[r²SCAN+rVV10//rev-vdW-DF2] reaction Ti(CH3CH(CH3)O)4(g) + 4 SiH3Cl(g) → TiSi2(s) + 4 CH3C(CH3)O(g) + 2 SiCl2(g) + 8 H2(g) (remark: this method missed its lab check, putting depositions too far uphill): electronic reaction energy = 9.15 eV, reaction free energy with each gas at 1 bar (200 °C) = 2.26 eV, reaction free energy with each gas at 1 bar (300 °C) = 1.03 eV, reaction free energy with each gas at 1 bar (400 °C) = -0.21 eV
[rev-vdW-DF2] reaction Ru(hfac)2(CO)2(g) + 18 H2O(g) → Ru(s) + 12 CO2(g) + 13 H2(g) + 12 HF(g), hfac: hexafluoroacetylacetonate (remark: this method missed its lab check, putting depositions too far uphill): electronic reaction energy = 0.71 eV, reaction free energy with each gas at 1 bar (200 °C) = -13.16 eV, reaction free energy with each gas at 1 bar (300 °C) = -15.45 eV, reaction free energy with each gas at 1 bar (400 °C) = -17.79 eV
[rev-vdW-DF2] WCl6 (g) + 6 SiH(CH3)3 (g) = W (s) + 6 SiCl(CH3)3 (g) + 3 H2 (g) (remark: this method missed its lab check, putting depositions too far uphill): electronic reaction energy = -4.89 eV, reaction free energy with each gas at 1 bar (200 °C) = -6.05 eV, reaction free energy with each gas at 1 bar (300 °C) = -6.27 eV, reaction free energy with each gas at 1 bar (400 °C) = -6.50 eV
[RPBE//rev-vdW-DF2] reaction Co(CH2CHCH2)(CO)3(g) + 1/6 (CH3)2NNH2(g) → Co(s) + 3/2 CH2CCH2(g) + 3/2 CO2(g) + 1/3 HCN(g) (remark: this method missed its lab check, putting depositions too far uphill): electronic reaction energy = 1.09 eV, reaction free energy with each gas at 1 bar (200 °C) = -0.47 eV, reaction free energy with each gas at 1 bar (300 °C) = -0.76 eV, reaction free energy with each gas at 1 bar (400 °C) = -1.05 eV